PBEsol predicts that Mg2CdZn5Se8 (space group R3m) has a mean electron effective mass of 0.11 m_e.
PBE gives rhombohedral ordered Ga<sub>0.5</sub>Al<sub>1.5</sub>O<sub>3</sub> (space group R3, No. 146) ((0001)-plane biaxial strain: -2.4%) a mean electron effective mass of 0.39 m_e.
PBEsol gives rhombohedral ordered Mg<sub>0.5</sub>Cd<sub>0.5</sub>S<sub>0.5</sub>Se<sub>0.5</sub> (space group R3m, No. 160) (uniaxial [11-20] strain of +2.25%, laterally clamped) a mean electron effective mass of 0.15 m_e.
PBEsol gives a nanosheet of ordered WSe<sub>1.5</sub>S<sub>0.5</sub> (biaxial strain ε<sub>∥</sub> = +1%) a mean electron effective mass of 0.33 m_e.
MS2 gives monoclinic ordered Ge<sub>0.5</sub>Si<sub>2.5</sub>N<sub>4</sub> (space group Pm, No. 6) (-3% (010) biaxial strain, out-of-plane dimension fixed) a mean electron effective mass of 0.49 m_e.
PW91 predicts that tetragonal SnTi<sub>2</sub>BaO<sub>6</sub> (space group P4/mmm, No. 123) (remark: doubtful) has a mean electron effective mass of 0.62 m_e.
PBE predicts that Ba2ZrTiO6 (space group P4mm) (-2% biaxial strain in the (001) plane) has a mean electron effective mass of 0.65 m_e.
PBE gives monoclinic ordered Sc<sub>0.6</sub>In<sub>0.2</sub>Al<sub>0.2</sub>N (space group Cm, No. 8) a mean electron effective mass of 0.46 m_e.